First-principles data

1. monoclinic Na7Lu8CuS16 (Cm, No. 8): HSE06 calculated band-gap energy 3.0 eV
2. Na7Lu8AuS16 (C2): HSE06 calculated band-gap energy 3.1 eV
3. D022 TiAl3 (I4/mmm, No. 139): r2SCAN+rVV10 calculated band-gap energy 0.0 eV [experiment: TiAl3 (phase not stated): band gap 0 eV (metallic, no gap)]
4. trigonal Ga15BN16 (P3m1, No. 156): r2SCANh calculated band-gap energy 3.2 eV